compound	symmetry	system	theory	result
Y4Sc2O9	No. 12	neutral vacancy on the Sc sublattice, 30-atom simulation cell, with respect to the elemental phases	r²SCAN	defect formation energy 11.26 eV
LiSrBi	No. 62	(100) facet, 4.0 Å thick film	r2SCAN+D4	electron affinity 1.66 eV
Hf5C4N	C2/m	neutral N-on-C antisite (site 2 of 2), 30-atom cell	r²SCAN	density of states within about 0.4 eV of the Fermi level 0.165 states/eV per atom
YCo3Ga2	P6/mmm	neutral Y vacancy (18-fold site), 36-atom cell	PBEsol+DMFT	largest lasting moment of a d shell in the paramagnet 0.511 μB; largest instantaneous moment of a d shell 1.497 μB